Computed values

At the MACE-MPA-0 (machine-learned potential) level, a neutral vanadium-on-Ti antisite (6-fold site) in rhombohedral VTi3Te6 (space group R-3) (relative to the pure elements, supercell of 30 atoms) shows a formation energy of 1.14 eV. According to r²SCAN+D4, a neutral Ga_i center in monoclinic Al5GaAs4Sb2 (space group P2) (relative to the pure elements, supercell of 24 atoms) has a formation energy of 2.67 eV. At the SOGGA level, a neutral N interstitial in KCr4O8 (space group I4/m) (26-atom cell, from the pure elements) (remark: doubtful: it includes the strain energy of another functional's geometry) shows a formation energy of 3.15 eV. At the TM level, a neutral V_Fe center in tetragonal FeBaP (space group P4/nmm) (relative to the pure elements, supercell of 24 atoms) (remark: doubtful: it includes the strain energy of another functional's geometry) shows a formation energy of 1.78 eV. At the AM05 level, a neutral Si_i center in monoclinic Ge10SiC (space group Cm) (relative to the pure elements, supercell of 36 atoms) (remark: doubtful: it includes the strain energy of another functional's geometry) shows a formation energy of 0.75 eV. According to PET-OMat-S (machine-learned potential), a neutral V_N center in orthorhombic Al4NP2As (space group Pmm2) (relative to the pure elements, supercell of 32 atoms) has a formation energy of 2.85 eV. At the HSE06 level, a neutral Ge_i center in trigonal RbGeO6I (space group P312) (relative to the pure elements, supercell of 27 atoms) shows a formation energy of 0.89 eV. At the PBEsol level, a neutral V_Sb center (site 1 of 2) in triclinic Ga7P3As2Sb2 (space group P1) (relative to the pure elements, supercell of 28 atoms) shows a formation energy of 2.61 eV. According to LDA, a neutral Si_Sn center (site 1 of 3) in triclinic Sn3Ge9Si2 (space group P1) (relative to the pure elements, supercell of 28 atoms) (remark: doubtful: it includes the strain energy of another functional's geometry) has a formation energy of 0.07 eV. According to SevenNet-0 (machine-learned potential), a neutral Cu_i center in tetragonal AlRb3F6 (space group I4/m) (relative to the pure elements, supercell of 30 atoms) has a formation energy of 3.01 eV. At the r2SCAN level, a neutral V_Y center in orthorhombic MnYSi (space group Pnma) (relative to the pure elements, supercell of 24 atoms) shows a formation energy of 3.34 eV. At the PBEsol level, a neutral Ge_Sn center (site 1 of 2) in rhombohedral Ge2Si5C5Sn2 (space group R3m) (relative to the pure elements, supercell of 42 atoms) shows a formation energy of -0.86 eV.